Calculated properties

Al2P3 (C2/m); PBEsol; density of states within about 0.2 eV of the Fermi level 0.164 states/eV per atom
TaTiRu2 (P4/mmm), +1.5% biaxial strain in the (100) plane; PBE; density of states within about 0.2 eV of the Fermi level 0.801 states/eV per atom
HfCrAlC (P63mc); LDA; density of states within about 0.2 eV of the Fermi level 0.683 states/eV per atom; largest spin moment on one atom 0.000 μB
WMoN2 (P-3m1), +0.75% shear strain between [0001] and [1-100]; PBE; density of states within about 0.2 eV of the Fermi level 0.454 states/eV per atom; mean Fermi velocity 7.182 10⁵ m/s; energy relative to the unstrained cell 0.497 meV/atom; shear stress 2.078 GPa